r2SCAN+rVV10//rev-vdW-DF2 gives CH$_{2}$C(C)CH* → CH$_{2}$CC* + CH* on TaN(10-11) (ε phase, N-term.) (remark: the same calculation in rev-vdW-DF2 missed its lab check) an activation energy (E$_{a}$) relative to the adsorbed reactant state of 1.57 eV.
RPBE//rev-vdW-DF2 predicts that the reaction Ru(cod)(CO)2* → Ru(CO)2* + cod* on Ru(0001) (cod: 1,5-cyclooctadiene) (remark: a much lower path may exist; DFT didn't follow the whole path; the saddle is mainly another motion than the bond's breaking) has an activation energy (E$_{a}$) relative to the adsorbed reactant state of 2.19 eV.